DFT results

[r2SCAN+rVV10] H-covered Si(111), reaction GeH2(g) + H* → GeH3* (insertion in a surface bond) at a surface Si atom, 1.15 nm² cell: change in the cell's outward dipole (at the transition state, from the surface before the step) = -0.04 e Å, Hirshfeld charge of the reacting Si atom (at the transition state) = 0.06 e, Hirshfeld charge of the reacting H atom (at the transition state) = -0.05 e, Hirshfeld charge of the reacting Ge atom (at the transition state) = 0.10 e, change in the cell's outward dipole (with the products adsorbed, from the surface before the step) = -0.01 e Å